[vdW-DF-cx] In2Ge [Fm-3m, no. 225]: minimum optical phonon frequency ω_min at the Γ point (imaginary modes negative) = 92.98 1/cm
[PET-OMAD-S (machine-learned potential)] Li2ZnSi [F-43m, no. 216]: minimum optical phonon frequency ω_min at the Γ point (imaginary modes negative) = 217.4 1/cm
[PBEsol] double perovskite Ba2CdWO6 [Fm-3m, no. 225], at a pressure of 6 GPa: minimum optical phonon frequency ω_min at the Γ point (imaginary modes negative) = -118.4 1/cm, average high-frequency dielectric constant = 4.871, orientationally averaged refractive index in the long-wavelength limit = 2.207, linear birefringence (e-ray index minus o-ray index) = 0.000
[AM05] GaSnBi2 [Fm-3m, no. 225]: minimum optical phonon frequency ω_min at the Γ point (imaginary modes negative) = 65.23 1/cm
[MACE-MPA-0 (machine-learned potential)] NbTa4Mo [C2/m, no. 12]: minimum optical phonon frequency ω_min at the Γ point (imaginary modes negative) = 110.6 1/cm
[SOGGA] Pb7SnS8 [Fm-3m, no. 225]: minimum optical phonon frequency ω_min at the Γ point (imaginary modes negative) = 24.35 1/cm
[PET-MAD-S 1.6 (machine-learned potential)] ZrTiSi2 [Pmm2, no. 25]: minimum optical phonon frequency ω_min at the Γ point (imaginary modes negative) = -87.12 1/cm
[PET-OMat-S (machine-learned potential)] Mo6PtNi2 [P-3m1, no. 164]: minimum optical phonon frequency ω_min at the Γ point (imaginary modes negative) = -43.11 1/cm
[r2SCAN] ThFe2Si2 [I4/mmm], -2.4% uniaxial strain along [100]: minimum optical phonon frequency ω_min at the Γ point (imaginary modes negative) = 131.2 1/cm
[SevenNet-0 (machine-learned potential)] Ta3Co7FeAl [P3m1, no. 156]: minimum optical phonon frequency ω_min at the Γ point (imaginary modes negative) = 35.11 1/cm
[PET-OMat-S (machine-learned potential)] Cu3SiTe4 [I-42m, no. 121]: minimum optical phonon frequency ω_min at the Γ point (imaginary modes negative) = 50.76 1/cm
[PET-MAD-S 1.6 (machine-learned potential)] Sc2YSe [R3m]: minimum optical phonon frequency ω_min at the Γ point (imaginary modes negative) = 83.16 1/cm
[PBEsol] LuCuO2 [R-3m]: minimum optical phonon frequency ω_min at the Γ point (imaginary modes negative) = 107.2 1/cm
[PBEsol] Ba2HfO4 [I4/mmm], +0.5% biaxial strain in the (110) plane: minimum optical phonon frequency ω_min at the Γ point (imaginary modes negative) = 79.37 1/cm, average high-frequency dielectric constant = 4.439, orientationally averaged refractive index in the long-wavelength limit = 2.107
[PET-OMat-S+D3(BJ) (machine-learned potential)] C16H22O8 [P-1, no. 2], at a pressure of 1 GPa: minimum optical phonon frequency ω_min at the Γ point (imaginary modes negative) = -25.66 1/cm
[SOGGA] In2Al4As5Bi [P3m1, no. 156]: minimum optical phonon frequency ω_min at the Γ point (imaginary modes negative) = 27.43 1/cm
[PET-OMat-S (machine-learned potential)] Hg2CrAl3O8 [R-3m]: minimum optical phonon frequency ω_min at the Γ point (imaginary modes negative) = 79.03 1/cm
[HSE06] BiHfZr2N4 [P2/m, no. 10]: minimum optical phonon frequency ω_min at the Γ point (imaginary modes negative) = -98.87 1/cm
[PBEsol] CoPdGeSi3 [R3m]: minimum optical phonon frequency ω_min at the Γ point (imaginary modes negative) = 77.23 1/cm
[PBEsol] Zr3NbFe2 [P4/mmm, no. 123]: minimum optical phonon frequency ω_min at the Γ point (imaginary modes negative) = 72.97 1/cm
[MACE-MPA-0 (machine-learned potential)] Nb2FeNi9 [P4/mmm, no. 123]: minimum optical phonon frequency ω_min at the Γ point (imaginary modes negative) = 96.97 1/cm
[PET-OMat-S (machine-learned potential)] HfInTe2 [R-3m]: minimum optical phonon frequency ω_min at the Γ point (imaginary modes negative) = 12.04 1/cm
[MACE-MPA-0 (machine-learned potential)] BiPb2NbO6 [Amm2, no. 38]: minimum optical phonon frequency ω_min at the Γ point (imaginary modes negative) = 46.75 1/cm
[PBEsol] InAg2SnBi [C2/m, no. 12]: minimum optical phonon frequency ω_min at the Γ point (imaginary modes negative) = 23.74 1/cm